First-principles data

Ti5Ag3 (space group #123) | PBEsol+SOC (remark: doubtful) | largest spin moment on one atom 0.522 μB
silver indium disulfide (space group #166) | rMS-RPBEl (remark: doubtful: it includes the strain energy of another functional's geometry) | formation energy -0.24 eV per atom
L12 TaIr3 | HSE | elastic constant C44 293.6 GPa | Poisson's ratio (Hill average) 0.225 | longitudinal speed of sound in a polycrystal 5.683 km/s | transverse speed of sound in a polycrystal 3.386 km/s | elastic Debye temperature 456.1 K
Ge2SiN4 (space group #122), +2% [001] uniaxial strain | GGA-PBEsol | onset of strong absorption (10 per μm) 4.257 eV | reflectance at 589 nm 17.55 % | refractive index at 589 nm 2.442 | extinction coefficient at 589 nm 0.000 | refractive index at 193 nm 2.800 | extinction coefficient at 193 nm 1.087
TiMn2Te6 (space group #12) | HSE | magnetic moment 0.67 μB per atom
Ni5AgIn9 (space group #157) | GGA-PBEsol | lowest optical phonon at the zone centre (negative if imaginary) 47.40 cm⁻¹
cubic CaSiO3 perovskite (space group Pm-3m), -1.5% biaxial strain in the (001) plane | HSE | density 4.310 g/cm³ | mean distance to the nearest neighbour 1.914 Å | shortest distance from Ca to its first shell of neighbours 2.486 Å | longest distance from Ca to its first shell of neighbours 2.523 Å | strain normal to the (001) plane 1.381 %; vs measured: CaSiO3 (cubic perovskite, Pm-3m): density = 4.258 g/cm³ (high-pressure phase, zero-pressure value from Birch-Murnaghan fit, diamond-anvil X-ray diffraction)
CrGaF6 (space group #143) | HSE | density 3.982 g/cm³ | mean distance to the nearest neighbour 1.900 Å | lattice constant a 5.083 Å | lattice constant c 13.18 Å
Ba2Ca2SbBiSe (space group I4mm) | r²SCAN | formation energy -1.49 eV per atom
BaSrPdAg3Ga4 (space group #24), +3% [001] uniaxial strain | r²SCAN | lattice constant a 6.300 Å | lattice constant b 6.395 Å | lattice constant c 22.12 Å | density 6.961 g/cm³ | mean distance to the nearest neighbour 2.782 Å | shortest distance from Pd to its first shell of neighbours 2.577 Å
ordered Sn0.25Si0.75 (space group #115) | r²SCAN | elastic constant C33 133.3 GPa | elastic constant C44 63.54 GPa | Poisson's ratio (Hill average) 0.224 | Vickers hardness (empirical estimate) 8.009 GPa | longitudinal speed of sound in a polycrystal 6.434 km/s | transverse speed of sound in a polycrystal 3.836 km/s
TiMoNiRu5 (space group #25) | r2SCAN-L | calculated band gap 0.00 eV